Simulation summary

Crystal & Case & Theory & Remark & θ$_{min}$(H–Si–H) [°] & Maximum H–Si–H valence angle [°] \\
\hline
gaseous SiCpH3⁻ & doublet, anion of: (cyclopentadienyl)silane & ωB97X-D3(BJ) & the ion is at best metastable & 101 & 108 \\